{"compound": "PdGd2BaO5", "space_group": "P4/mbm", "system": "K-on-Ba substitution, 1 out of 4", "method": "DFT (PBEsol)", "net spin magnetization integrated over the cell [μ_B]": 55, "maximum site-projected spin moment [μ_B]": 6.829}
{"compound": "W2Ba3O9", "space_group": "R-3c", "system": "Lu-on-Ba substitution, 1 out of 6", "method": "DFT (PBEsol)", "net spin magnetization integrated over the cell [μ_B]": 1, "maximum site-projected spin moment [μ_B]": 0.128}
{"compound": "Hf3Sr2O8", "space_group": "C2/m", "system": "P-on-O substitution (site 2 of 3), 1 out of 16", "method": "DFT (PBEsol)", "net spin magnetization integrated over the cell [μ_B]": 1, "maximum site-projected spin moment [μ_B]": 0.493}
{"compound": "Ga3InN4", "space_group": "Pmm2", "system": "C-on-N substitution (next to 2 Ga and 2 In), 1 out of 16", "method": "DFT (r2SCAN)", "net spin magnetization integrated over the cell [μ_B]": 1, "maximum site-projected spin moment [μ_B]": 0.410}